DFT results

GLLB-SC predicts that PbCdGeTe₄ [#82] has a mean electron mass of 0.48 m_e.
DFT (r2SCAN) predicts that SnSi3O8 [P1] has a mean electron mass of 0.85 m_e.
DFT-PBE predicts that Sc₂InAl₂N₅ [#12] has a mean electron mass of 0.55 m_e.
revPBE predicts that PbMgSeTe [P3m1] has a mean electron mass of 0.36 m_e.
DFT-PBEsol gives LaBi₂FeO₆ [#146] (at 10 GPa) (remark: doubtful) a mean electron mass of 3.62 m_e.
DFT (r2SCAN) gives ordered Na₀.₇₅Li₀.₂₅Br [#215] a mean electron mass of 0.41 m_e.
DFT-PBEsol gives Pb₃ZrTi₂O₉ [#65] a mean electron mass of 0.69 m_e.
DFT-PBEsol predicts that ordered Ge₂.₅Si₀.₅N₄ [#6] (under uniaxial strain of +1% in the [010] direction, other dimensions fixed) has a mean electron mass of 0.28 m_e.
DFT-PBEsol predicts that an isolated sheet of gallium(II) telluride (biaxially strained in plane by -1%) has a mean electron mass of 0.33 m_e.
In the lab, GaP (F-43m) shows an electron mass of 0.25 m_e (n-type, cyclotron mass, B along [100], pulsed-field cyclotron resonance). DFT (LDA) gives zinc-blende gallium(III) phosphide [#216] (under uniaxial strain of +2% in the [110] direction, other dimensions fixed) (remark: doubtful) a mean electron mass of 0.31 m_e.
DFT-PBE predicts that In2Si2O7 [C2/m] has a mean electron mass of 0.34 m_e.
GLLB-SC gives MgZn3O4 [Pm] (+1.5% biaxial strain in the (010) plane) a mean electron mass of 0.30 m_e.
r2SCAN+D4 gives an isolated sheet of BiSbSe₃ (biaxially strained in plane by +1.5%) a mean electron mass of 0.13 m_e.
DFT (r2SCAN) predicts that Ge₅Si₉ [#5] ((001) plane strained biaxially by -0.8%) has a mean electron mass of 0.27 m_e.
DFT (r2SCAN) predicts that TiSi₄C₅ [#160] has a mean electron mass of 1.01 m_e.
DFT-PBEsol gives Ba₃Pb₂O₇ [#139] a mean electron mass of 0.32 m_e.
DFT-PBE gives K3Cu3As2 [R-3m] (+3% biaxial strain in the (0001) plane, other dimensions held) a mean electron mass of 0.46 m_e.
PBE+D3(BJ) gives Sn₃ZnO₄ [#42] a mean electron mass of 0.32 m_e.
PBE+D3(BJ) predicts that ordered Hf₀.₅Zr₀.₅F₄ [#3] (remark: doubtful) has a mean electron mass of 5.03 m_e.
DFT (r2SCAN) predicts that CSn₃O₈ [#160] has a mean electron mass of 0.37 m_e.
PBE+D3(BJ) predicts that lanthanum sesquiselenide [#166] has a mean electron mass of 0.96 m_e.
DFT-PBE gives BaAl₂TiO₆ [#155] a mean electron mass of 1.04 m_e.
mBJ gives PbBi₂TiO₆ [#155] (at 6 GPa) (remark: doubtful) a mean electron mass of 6.29 m_e.
DFT-PBE predicts that ordered Ge₀.₂₅Si₀.₇₅C [#156] has a mean electron mass of 0.51 m_e.
DFT-PBE gives Rb2TeCl3Br3 [R3m] (remark: doubtful) a mean electron mass of 0.53 m_e.
LAK predicts that GdVO4 [I41/amd] has a mean electron mass of 1.14 m_e.
TPSS gives hafnium germanate [#115] a mean electron mass of 0.24 m_e.
DFT (r2SCAN) gives ordered Sn₀.₅Si₀.₅C [#156] (under uniaxial strain of -1% in the [0001] direction) a mean electron mass of 0.40 m_e.
DFT-PBE predicts that SnSi7C8 [R3m] (-0.5% uniaxial strain along [0001]) (remark: doubtful: the gap is so narrow that the bands may be inverted) has a mean electron mass of 0.31 m_e.
DFT (LDA) gives w-boron nitride [#186] (under uniaxial strain of +2.4% in the [11̄00] direction, other dimensions fixed) a mean electron mass of 0.41 m_e.
DFT-PBEsol predicts that LiCuIn₂Te₄ [#82] ((001) plane strained biaxially by +2%) has a mean electron mass of 0.08 m_e.
vdW-DF-cx predicts that zinc metastannate [#155] has a mean electron mass of 0.18 m_e.